{"compound": "ferroelectric orthorhombic hafnia", "system": "vacancy-Zr pair (V_O–Zr_Hf), charge +1, spin 1/2, on the O site with 3 Hf at a mean 2.10 Å, about C1 symmetry, nucleus: O with 4 Hf at 2.09 to 2.34 Å, 4.46 Å from the atom with the most spin", "method": "r²SCAN on HSE06 geometries", "remark": "the electron may be partly the host's own; in a test radical the isotropic part was over 25% off the all-electron value", "¹⁷O isotropic hyperfine coupling constant [MHz]": -15.5, "A_dip(¹⁷O) (A∥ = A_iso + 2A_dip) [MHz]": -4.39}